First-principles data

Formula; Symmetry; Functional; Computed direct bandgap E_g,dir (G0W0 with SOC) [eV]; Computed G₀W₀+SOC gap difference E_g(direct) − E_g(fundamental) [eV]
BaCaBiSbO6; P222, #16; G₀W₀@r²SCAN (with r²SCAN's spin-orbit coupling added); 3.86; 0.56